First-principles data

1. RhCo(112̄0) [P6̄m2], thickness t = 6.5 Å: DFT-LDA magnetization M 1.2 μB/atom
2. Sn₂Ge₃SeTe₄(010) [Cm], thickness t = 8.5 Å: DFT (PBE) (remark: doubtful: the k-mesh, or the interpolation on it, may be too coarse) electron affinity 4.0 eV
3. TiIrSi₂(001) [P2₁/m], thickness t = 6.0 Å: r2SCAN meta-GGA mean density of states in a window of roughly ±0.2 eV centred on EF 0.770 states/eV per atom
4. scheelite-type NaO₄I(001) [I4₁/a], thickness t = 14.7 Å: DFT (PBE) electron affinity 5.8 eV
5. PbSnSSe(112̄0) [R3m], thickness t = 8.5 Å: r2SCAN meta-GGA calculated E_gap 1.3 eV
6. sulvanite-type Cu₃VSe₄, Pb substituting for Cu, substituted fraction x = 1/12: DFT (PBEsol) energy of substitution 1.8 eV
7. ordered AuBr₀.₂₅Cl₀.₇₅ [Imm2]: PBE+D3(BJ) incompressibility 20 GPa
8. Hf₂ZrC₃(001) [Immm], thickness t = 4.9 Å: DFT (PBEsol) work function 3.7 eV
9. β-Si₃N₄(0001) [P6₃/m], thickness t = 7.3 Å: DFT (PBEsol) specific surface energy 2.9 J/m² [lab value: Si3N4 (phase not stated): mean surface energy 1.8 J/m² (clean powder)]
10. Ge₃N₄ [I4̄3d], Sb substituting for Ge, substituted fraction x = 1/12: PET-OMat-S (machine-learned potential) energy of substitution 2.6 eV
11. W₂Mo(001) [Fmmm], thickness t = 6.7 Å: PET-OMAD-S (machine-learned potential) specific surface energy 3.5 J/m²
12. PtCu(110) [P4mm], thickness t = 5.8 Å: PET-OMat-S (machine-learned potential) specific surface energy 1.8 J/m²
13. rock-salt NaCl [Fm-3m], (001) surface, 5.6 Å film: DFT (PBEsol) mean nearest-neighbour distance 2.761 Å, film thickness (nucleus to nucleus) 2.914 Å, separation of the closest pair of atoms 2.761 Å
14. LiPd₂Sn [Fm3̄m], Fe substituting for Pd, substituted fraction x = 1/16: DFT (PBE) energy of substitution 1.6 eV
15. Pt₄SeS₃Te₄, free-standing 2D crystal: DFT (PBE) (remark: doubtful: it includes the strain energy of another functional's geometry) enthalpy of mixing from the two-dimensional end members PtSeTe and PtSTe of the same structure type -1.650 meV per atom
16. Sc₃GaO₆ [R3]: AM05 ΔHf -3.1 eV per atom
17. scheelite-type CaSeO₄: DFT (PBEsol) atomic volume 12 Å³/atom
18. ordered CdSe₀.₅Te₀.₅(112̄0) [R3m], thickness t = 8.9 Å: DFT (PBE) (remark: doubtful: it includes the strain energy of another functional's geometry) specific surface energy 0.2 J/m²
19. ScAgSn [P6̄2m], Pb substituting for Ag, dopant: Pb, 11.1%: DFT (PBEsol) mean density of states in a window of roughly ±0.4 eV centred on EF 0.462 states/eV per atom
20. Al4N3F3 [C2], (100) surface, 4.1 Å film: DFT (PBEsol) electron affinity 4.0 eV
21. Pb₄SnSe₃Te₂(112̄0) [R3m], thickness t = 6.7 Å: DFT (PBE) electron affinity 4.0 eV
22. ZrSSe [P6̄m2], Cl substituting for Se, substituted fraction x = 1/8: DFT-LDA (remark: doubtful: it includes the strain energy of another functional's geometry) energy of substitution -1.5 eV
23. Al3PAs2 [P3m1], neutral Al vacancy (next to 3 As and 1 P), 24-atom cell, from the pure elements: WC (remark: doubtful) ΔEf 3.9 eV
24. rutile-type IrO₂(001), thickness t = 4.8 Å: DFT (PBEsol) mean density of states in a window of roughly ±0.2 eV centred on EF 1.063 states/eV per atom
25. NaCrS₂(112̄0) [P3̄m1], thickness t = 3.5 Å: DFT (PBEsol) calculated E_gap 0.0 eV
26. TaWSSe₃ [P3m1], neutral S vacancy, 24-atom supercell: PBE+D3(BJ) mean density of states in a window of roughly ±0.4 eV centred on EF 0.421 states/eV per atom
27. Sn2GeSeTe2 [P3m1], (11-20) surface, 6.4 Å film: SCAN electron affinity 4.2 eV
28. GaAlAs2 [P3m1], (11-20) surface, 12.0 Å film: HSE06@PBE electron affinity 3.7 eV
29. Si3C2Ge [I-4m2], P substituting for C, 1 in 10: DFT (PBE) mean density of states in a window of roughly ±0.4 eV centred on EF 0.198 states/eV per atom
30. V₄Co₃Ni₅Sn₄ [P4̄3m]: MACE-MPA-0 (machine-learned potential) (remark: doubtful: the cell and its end members may not have kept one structure) energy relative to the composition-weighted average of VCo₂Sn and VNi₂Sn in their Fm3̄m forms 12.63 meV per atom
31. tetragonal SiS₂, neutral S vacancy, 30-atom cell, Si-rich growth conditions: PET-OMAD-S (machine-learned potential) ΔEf 1.1 eV
32. MoCr2Si6 [C222], neutral Cr-on-Mo antisite, 36-atom cell: DFT (PBE) calculated largest gap near EF 0.226 eV, calculated highest occupied to lowest unoccupied eigenvalue gap 0.226 eV